Calculated properties

* tetragonal NiFePt2Ca4N2 (I4/mmm, #139), biaxial ε_∥ = +1.6%, (001) plane: r2SCAN lattice strain perpendicular to the (001) planes -0.502 %
* tetragonal tungsten tetrachloride oxide (I4, #79): HSE06 calculated VBM–CBM gap 2.57 eV